First-principles data

With HSE06, we obtain for the Ge3Si (11-20) surface [P3m1, #156] (hydrogen-terminated film, 8.0 Å thick) a calculated direct band gap of 2.361 eV.
With PBEsol, we obtain for substitutional O on the N site in Zr3CN2 [I4/mmm, #139] (dopant: O, 10%) a density of states within about 0.4 eV of the Fermi energy of 0.256 states/eV per atom.
Experimentally, Ag (Fm-3m) has a mean surface energy of 1.14 J/m² (crystal-vapor). With SCC-DFTB (tight binding), we obtain for the Ag (111) surface [Fm-3m, #225] (4.8 Å thick film) a surface formation energy of 1.02 J/m².
Calculations on the (100) surface of WMoSi4 [C2/m] (3.9 Å film) with PBE yield a density of states within about 0.2 eV of the Fermi energy of 1.159 states/eV per atom.
Calculations on the In4AlP3Sb2 (11-20) surface [R3m, #160] (8.6 Å thick film) with r²SCAN yield a calculated direct band gap of 1.389 eV.
With PBE, we obtain for Hf5ZrN6 [P-62m, #189] a bulk elastic modulus of 257 GPa.
Calculations on the Ta2Si (101) surface [I4/mcm, #140] (3.9 Å thick film) with PBE yield a mean nearest-neighbor separation of 2.595 Å, a vertical distance between the film's topmost and bottommost nuclei of 2.415 Å and a shortest nearest-neighbor distance of 2.521 Å.
With PBEsol, we obtain for the MnFe2Ni3 (110) surface [Pmmm, #47] (6.1 Å thick film) a mean nearest-neighbor separation of 2.431 Å, a vertical distance between the film's topmost and bottommost nuclei of 4.445 Å and a shortest nearest-neighbor distance of 2.394 Å.